Computed values

RPBE//rev-vdW-DF2 run on surface reaction cyclo[CH2CH2CH2CHCHCH](ads) → chd(ads) + H(ads) on Ru(10-15), chd: 1,3-cyclohexadiene finished: activation barrier relative to the adsorbed reactant = 0.30 eV
RPBE//rev-vdW-DF2 run on reaction MoO(PhMe)* → Mo(PhMe)* + O* on Mo(110) (remark: the saddle has no imaginary mode on a rigid slab) finished: activation barrier relative to the adsorbed reactant = 0.62 eV